Calculated properties

| compound | space group | case | method | remark | result |
|---|---|---|---|---|---|
| monoclinic Lu2ZnO4 | C2/m, no. 12 | Ag-on-Zn substitution, 1 out of 4 | DFT (r2SCAN) | - | total spin magnetic moment of the cell 1 Bohr magnetons; highest spin magnetic moment among all atomic sites 0.299 Bohr magnetons |
| tetragonal Ga3NP2 | I-4m2, no. 119 | neutral Ga self-interstitial, 30-atom supercell | WC | doubtful: the moment doesn't fit the electron count, so bands are partly filled on this k-mesh | total spin magnetic moment of the cell 0.705 Bohr magnetons; highest spin magnetic moment among all atomic sites 0.132 Bohr magnetons |
| fergusonite YNbO4 | C2/c | La substituting for Nb, 1 in 4 | AM05 | - | total spin magnetic moment of the cell 2 Bohr magnetons; highest spin magnetic moment among all atomic sites 0.435 Bohr magnetons |
| rhombohedral In6AlP6Sb | R3m, no. 160 | neutral Al on the P site (site 5 of 6), 42-atom supercell | MS-PBEl | doubtful: the moment doesn't fit the electron count, so bands are partly filled on this k-mesh | total spin magnetic moment of the cell 1.111 Bohr magnetons; highest spin magnetic moment among all atomic sites 0.085 Bohr magnetons |
| orthorhombic magnesium molybdate (MgMoO4) | Cmcm, no. 63 | neutral Cu at an interstitial site, 36-atom supercell | DFT (PBEsol) | - | total spin magnetic moment of the cell 1 Bohr magnetons; highest spin magnetic moment among all atomic sites 0.256 Bohr magnetons |
| orthorhombic potassium niobium oxide | - | Zr-on-Nb substitution, 1 out of 8 | hybrid DFT (HSE06) | doubtful | total spin magnetic moment of the cell 1 Bohr magnetons |
| rhombohedral BFO | - | Pt-on-Fe substitution, 1 out of 8 | DFT (PBEsol) | - | total spin magnetic moment of the cell 4 Bohr magnetons; highest spin magnetic moment among all atomic sites 3.532 Bohr magnetons |
| trigonal Zr3Mn8Ga | P3m1, no. 156 | neutral Zr vacancy (next to 12 Mn and 4 Zr), 36-atom supercell | hybrid DFT (HSE06) | doubtful: the cells may be in different spin or electronic states, so their differences needn't come from the stated change | total spin magnetic moment of the cell 71.44 Bohr magnetons; highest spin magnetic moment among all atomic sites 3.521 Bohr magnetons |
| orthorhombic rubidium hydrogen sulfide (RbHS) | Cmcm, no. 63 | neutral H self-interstitial, 24-atom supercell | MS0 | - | total spin magnetic moment of the cell 1 Bohr magnetons; highest spin magnetic moment among all atomic sites 0.485 Bohr magnetons |
| Sr-åkermanite (Sr2MgSi2O7) | P-421m | Au substituting for Mg, 1 in 4 | LMBJ | - | total spin magnetic moment of the cell 1 Bohr magnetons; highest spin magnetic moment among all atomic sites 0.512 Bohr magnetons |
| tetragonal germanium(IV) sulfide (GeS2) | I-42d, no. 122 | Au-on-Ge substitution, 1 out of 10 | AM05 | - | total spin magnetic moment of the cell 1 Bohr magnetons; highest spin magnetic moment among all atomic sites 0.171 Bohr magnetons |
| hexagonal titanium orthosilicate (TiSiO4) | P63mc, no. 186 | neutral Cu at an interstitial site, 36-atom supercell | DFT (r2SCAN) | - | total spin magnetic moment of the cell 1 Bohr magnetons; highest spin magnetic moment among all atomic sites 0.297 Bohr magnetons |
| Sr2GeO4 | P21/c | H substituting for O (site 3 of 4), 1 in 16 | r²SCAN+D3(BJ) | - | total spin magnetic moment of the cell 1 Bohr magnetons; highest spin magnetic moment among all atomic sites 0.146 Bohr magnetons |
| orthorhombic Rb2AsP2 | Fmmm, no. 69 | neutral As vacancy, 30-atom supercell | DFT (PBEsol) | doubtful: the moment doesn't fit the electron count, so bands are partly filled on this k-mesh | total spin magnetic moment of the cell 0.704 Bohr magnetons; highest spin magnetic moment among all atomic sites 0.083 Bohr magnetons |
| orthorhombic HPN2 | P212121, no. 19 | neutral N vacancy (3-fold site), 32-atom supercell | mBEEF | - | total spin magnetic moment of the cell 1 Bohr magnetons; highest spin magnetic moment among all atomic sites 0.263 Bohr magnetons |
| chalcopyrite magnesium silicon phosphide | - | Pd-on-Si substitution, 1 out of 16 | r²SCAN+rVV10 | - | total spin magnetic moment of the cell 2 Bohr magnetons; highest spin magnetic moment among all atomic sites 0.373 Bohr magnetons |
| cubic Tl2ReCl6 | Fm-3m, no. 225 | Pb-on-Tl substitution, 1 out of 8 | DFT (PBEsol) | not the ground state | total spin magnetic moment of the cell 11 Bohr magnetons; highest spin magnetic moment among all atomic sites 1.718 Bohr magnetons |
| elpasolite K2LiAlH6 | - | neutral H vacancy, 40-atom supercell | DFT (r2SCAN) | - | total spin magnetic moment of the cell 0.999 Bohr magnetons; highest spin magnetic moment among all atomic sites 0.072 Bohr magnetons |
| In2AlPAs2 | P1 | neutral As interstitial, 24-atom cell | DFT (PBEsol) | doubtful | total spin magnetic moment of the cell 0.122 Bohr magnetons; highest spin magnetic moment among all atomic sites 0.022 Bohr magnetons |
| NiSe2O5 | C2/c | neutral O vacancy (site 1 of 3), 32-atom cell | DFT (PBEsol) | - | total spin magnetic moment of the cell 0.000 Bohr magnetons; highest spin magnetic moment among all atomic sites 1.535 Bohr magnetons |
| scheelite-type strontium molybdate | - | H-on-O substitution, x_H = 12.5% | DFT (PBEsol) | - | total spin magnetic moment of the cell 1 Bohr magnetons |
| triclinic Fe3Al2Si3 | P-1, no. 2 | Co-on-Al substitution (15-fold site), 1 out of 8 | DFT (r2SCAN) | - | total spin magnetic moment of the cell 4 Bohr magnetons; highest spin magnetic moment among all atomic sites 2.083 Bohr magnetons |
| tetragonal tristrontium silicate (Sr3SiO5) | P4/ncc, no. 130 | Ag-on-Sr substitution (6-fold site), 1 out of 12 | r²SCAN+D4 | - | total spin magnetic moment of the cell 1 Bohr magnetons; highest spin magnetic moment among all atomic sites 0.360 Bohr magnetons |
| tetragonal Cs3LaI6 | P42/m, no. 84 | Sr-on-La substitution, 1 out of 4 | r²SCAN+rVV10 | - | total spin magnetic moment of the cell 0.999 Bohr magnetons; highest spin magnetic moment among all atomic sites 0.158 Bohr magnetons |
| InGaZnO4 | R3m | Pb substituting for In, 1 in 4 | DFT (r2SCAN) | doubtful: the k-mesh, or the interpolation on it, may be too coarse | total spin magnetic moment of the cell 0.125 Bohr magnetons; highest spin magnetic moment among all atomic sites 0.026 Bohr magnetons |
| tetragonal ordered Ag2S0.5Se0.5 | P4mm, no. 99 | Hg-on-Ag substitution, 1 out of 16 | DFT (LDA) | doubtful: the moment doesn't fit the electron count, so bands are partly filled on this k-mesh | total spin magnetic moment of the cell 0.640 Bohr magnetons; highest spin magnetic moment among all atomic sites 0.137 Bohr magnetons |
| trigonal Cs6OTe2 | P-3, no. 147 | I-on-Te substitution, 1 out of 6 | DFT (r2SCAN) | doubtful: the moment doesn't fit the electron count, so bands are partly filled on this k-mesh | total spin magnetic moment of the cell 0.749 Bohr magnetons; highest spin magnetic moment among all atomic sites 0.006 Bohr magnetons |
| hexagonal RbAlPH | P63mc, no. 186 | Sn-on-P substitution, 1 out of 18 | BEEF-vdW | - | total spin magnetic moment of the cell 1.002 Bohr magnetons; highest spin magnetic moment among all atomic sites 0.300 Bohr magnetons |
| monoclinic KMgCuS2 | P2/c, no. 13 | neutral Cu vacancy, 40-atom supercell | DFT (LDA) | - | total spin magnetic moment of the cell 1 Bohr magnetons; highest spin magnetic moment among all atomic sites 0.406 Bohr magnetons |
| vacancy-ordered double perovskite rubidium hafnium chloride | Fm-3m, no. 225 | Ta-on-Hf substitution, 1 out of 4 | DFT (PBEsol) | - | total spin magnetic moment of the cell 1 Bohr magnetons; highest spin magnetic moment among all atomic sites 0.582 Bohr magnetons |
| orthorhombic ordered AlAs0.75Sb0.25 | I212121, no. 24 | S-on-Sb substitution, 1 out of 4 | hybrid DFT (HSE06) | doubtful | total spin magnetic moment of the cell 0.000 Bohr magnetons; highest spin magnetic moment among all atomic sites 0.000 Bohr magnetons |
| triclinic MnTiVSe4 | P1, no. 1 | Cd-on-Ti substitution, 1 out of 4 | DFT (r2SCAN) | - | total spin magnetic moment of the cell 0.006 Bohr magnetons; highest spin magnetic moment among all atomic sites 4.418 Bohr magnetons |